Calculated properties

Ba₃Au, (11-20)-oriented film, thickness ~14 Å, Cu replacing the outermost Au atoms
functional: PBEsol
N(E) within ~0.2 eV of EF: 1.272 states/eV per atom

YGe in Pnma, (100) surface, 7.9 Å film
functional: r2SCAN
N(E) within ~0.2 eV of EF: 0.666 states/eV per atom

NiAlP, (110)-oriented film, ~12 Å thick, indexed on the ordered crystal's axes, outermost Al replaced by In
functional: PBEsol
N(E) within ~0.2 eV of EF: 0.381 states/eV per atom

L21 NdCu₂In (1 1 0) surface, 4.7 Å thick
functional: MS-B86bl
N(E) within ~0.2 eV of EF: 1.130 states/eV per atom
electron spin polarization in an energy window around EF: 47.23 %
largest on-site spin moment: 3.152 μB